{"formula": "cubic diamond (C)", "case": "substitutional F atom, net magnetization 0 μB (q = +1), 1 μB (q = 0)", "xc": "DD-r2SCAN", "generalized coordinate change ΔQ, charge states +1/0 [amu^½ Å]": 0.84, "max. atomic displacement, +1/0 [angstrom]": 0.17}